Calculated properties

K2Ni2C12O12·2H2O (P21/c); r2SCAN meta-GGA; degree of elongation of the equilibrium particle shape: 1.37; flatness of the crystal's equilibrium form: 1.465; area fraction of the dominant facet family in the Wulff shape: 33 %; average surface energy of the equilibrium crystal shape: 0.43 J/m2; nanoparticle formation energy (size 5 nm): -0.979 eV/atom; equilibrium morphology sphericity: 0.85
RbInSb (C2/m); r2SCAN+rVV10; degree of elongation of the equilibrium particle shape: 1.1; flatness of the crystal's equilibrium form: 1.64; area fraction of the dominant facet family in the Wulff shape: 36 %; average surface energy of the equilibrium crystal shape: 0.37 J/m2; nanoparticle formation energy (size 5 nm): -0.398 eV/atom; equilibrium morphology sphericity: 0.88
CsRu2S2 (I4/mmm, No. 139); r2SCAN+rVV10; degree of elongation of the equilibrium particle shape: 1; flatness of the crystal's equilibrium form: 1.78; area fraction of the dominant facet family in the Wulff shape: 37 %; average surface energy of the equilibrium crystal shape: 0.768 J/m2; nanoparticle formation energy (size 5 nm): -0.580 eV/atom; equilibrium morphology sphericity: 0.89
LiNpO4 (P21/c, No. 14); r2SCAN meta-GGA; degree of elongation of the equilibrium particle shape: 1.28; flatness of the crystal's equilibrium form: 1.24; area fraction of the dominant facet family in the Wulff shape: 44 %; average surface energy of the equilibrium crystal shape: 0.506 J/m2; nanoparticle formation energy (size 5 nm): -2.528 eV/atom; equilibrium morphology sphericity: 0.88
OTi6 (P-31c, No. 163); r2SCAN meta-GGA; degree of elongation of the equilibrium particle shape: 1.02; flatness of the crystal's equilibrium form: 1; area fraction of the dominant facet family in the Wulff shape: 38.8 %; average surface energy of the equilibrium crystal shape: 2.18 J/m2; nanoparticle formation energy (size 5 nm): -0.625 eV/atom; equilibrium morphology sphericity: 0.95
Zr9O2N4 (P-3c1); r2SCAN meta-GGA; degree of elongation of the equilibrium particle shape: 1.11; flatness of the crystal's equilibrium form: 1; average surface energy of the equilibrium crystal shape: 1.96 J/m2; nanoparticle formation energy (size 5 nm): -1.613 eV/atom; equilibrium morphology sphericity: 0.96
Ba2NiO4 (I4/mmm, No. 139); r2SCAN meta-GGA; degree of elongation of the equilibrium particle shape: 1; flatness of the crystal's equilibrium form: 1.88; area fraction of the dominant facet family in the Wulff shape: 50 %; average surface energy of the equilibrium crystal shape: 0.52 J/m2; nanoparticle formation energy (size 5 nm): -2.016 eV/atom; contribution of {001} to the surface area of the equilibrium crystal shape (ECS): 50.4 %
HfSbSc (P4/nmm, No. 129); r2SCAN+rVV10; degree of elongation of the equilibrium particle shape: 1; flatness of the crystal's equilibrium form: 1.4; area fraction of the dominant facet family in the Wulff shape: 31.5 %; average surface energy of the equilibrium crystal shape: 1.37 J/m2; nanoparticle formation energy (size 5 nm): -0.521 eV/atom; equilibrium morphology sphericity: 0.92